First-principles data

MACE-MPA-0+D3(BJ) (machine-learned potential) gives the neutral W vacancy (site 1 of 4) in trigonal W4S3Se5 in P3m1, #156 (36-atom cell, from the pure elements) a defect formation energy of 3.14 eV.
LDA predicts that a neutral N vacancy (site 1 of 3) in In3AlN3P in Pm (32-atom cell, from the pure elements) (remark: doubtful: it includes the strain energy of another functional's geometry) has a defect formation energy of 2.51 eV.
PBE gives the neutral Zr vacancy in tetragonal Zr2GeSiS2 in P-4m2, #115 (24-atom cell, from the pure elements) (remark: doubtful: it includes the strain energy of another functional's geometry) a defect formation energy of 4.08 eV.
PET-OMAD-S (machine-learned potential) predicts that the neutral N vacancy (next to 6 Sc) in cubic Sc3AlN4 in Pm-3m, #221 (32-atom cell, from the pure elements) has a defect formation energy of 4.20 eV.
LDA gives neutral antisite Bi on the Te sublattice in a sheet of Bi2Te2Se (under -1% of biaxial strain in its plane, 35-atom cell, from the pure elements) (remark: doubtful: it includes the strain energy of another functional's geometry) a defect formation energy of 1.33 eV.
PBE gives a neutral H interstitial in NiB in Cmcm (24-atom cell, B-rich) (remark: doubtful: it includes the strain energy of another functional's geometry) a defect formation energy of 1.72 eV.
r2SCAN predicts that the neutral Ni vacancy in layered perovskite K2NiF4 (28-atom cell, from the pure elements) (remark: doubtful: it includes the strain energy of another functional's geometry) has a defect formation energy of 4.76 eV.
PBEsol gives neutral antisite As on the Al sublattice in orthorhombic AlAs in Imm2, #44 (under -1.6% of biaxial strain in the (110) plane, 32-atom cell, Al-rich) a defect formation energy of 3.13 eV.
PBE predicts that the neutral Ni vacancy in L12 Ni3Si (32-atom cell, Si-rich) has a defect formation energy of 0.90 eV.
PW91 predicts that a neutral Cu interstitial in Sn2GeSi5 in Pm (32-atom cell, from the pure elements) (remark: doubtful: it includes the strain energy of another functional's geometry) has a defect formation energy of 1.41 eV.
PBE gives the neutral S vacancy (site 1 of 2) in monoclinic Cd5S2SeTe2 in Cm, #8 (30-atom cell, from the pure elements) (remark: doubtful: it includes the strain energy of another functional's geometry) a defect formation energy of 2.43 eV.
rev-vdW-DF2 predicts that neutral antisite In on the Sc sublattice (site 2 of 3) in monoclinic Sc5InN6 in P2/m, #10 (24-atom cell, from the pure elements) (remark: doubtful: it includes the strain energy of another functional's geometry) has a defect formation energy of 5.00 eV.
PBEsol gives the neutral N vacancy (next to 1 Al, 1 Ga and 2 Sc) in monoclinic ScGaAl2N4 in Pm, #6 (32-atom cell, from the pure elements) a defect formation energy of 3.61 eV.
PBEsol gives the neutral Hg vacancy (site 2 of 3) in trigonal CdHgS2 in P3m1, #156 (36-atom cell, from the pure elements) a defect formation energy of 2.59 eV.
r2SCAN gives a neutral As-on-Sb antisite (site 3 of 4) in GaAlAsSb in Pm (32-atom cell, from the pure elements) (remark: doubtful: it includes the strain energy of another functional's geometry) a defect formation energy of -0.43 eV.
PBE gives neutral antisite Si on the Ge sublattice in rhombohedral Co4GeSi3 in R3, #146 (32-atom cell, from the pure elements) a defect formation energy of -0.91 eV.